1. SrCuCoF₇ (space group C2/c): r2SCAN net spin moment 0.00 Bohr magnetons per atom
2. NaV₂F₆ (space group P312): r2SCAN+U net spin moment 0.56 Bohr magnetons per atom